Computed values

| Crystal | Symmetry | System | Theory | Remark | Electron affinity χ [eV] | experimental value |
|---|---|---|---|---|---|---|
| W3MoS8 | Cm | 2D form, 2 layers | PBE+D3(BJ) | doubtful | 3.95 | - |
| HfZrO4 | Pmmn | (010) face, 3.6 Å film | revPBE | - | 2.23 | - |
| LiSiNO | Pca21 | (100) surface, 10.4 Å film | rev-vdW-DF2 | - | 2.67 | - |
| In4AlP3Sb2 | Cm | (010) face, 4.3 Å film | GGA-PBEsol | - | 3.81 | - |
| TiO2 | - | slab cut parallel to the (100) plane, about 9 Å thick | HSE06 hybrid DFT | - | 4.81 | - |
| 4H-GaSe | - | 2D form, 2 layers | DFT-LDA | - | 3.99 | GaSe (phase not stated): electron affinity 3.35 eV |
| Ta2O5 | Pmmn | (010) face, 19.7 Å film | DFT-LDA | - | 4.98 | Ta2O5 (phase not stated): electron affinity 3.3 eV |
| Si5C2Ge3 | Cm | (010) surface, 7.1 Å film | r2SCAN meta-GGA | - | 4.75 | - |
| zinc-blende SiGe | - | (110) face, 9.8 Å film, hydrogen-capped | PW91 | - | 3.49 | - |
| Hg4ZnSe5 | R3m | (11-20) face, 6.4 Å film | RPBE | - | 3.77 | - |
| Al2B2N3P | Cm | (010) surface, 4.0 Å film | GGA-PBEsol | - | 4.47 | - |
| chalcopyrite CuGaSe2 | I-42d | (110) surface, 8.0 Å film | HSE06 hybrid DFT | - | 3.88 | CuGaSe2 (I-42d): electron affinity 4 eV |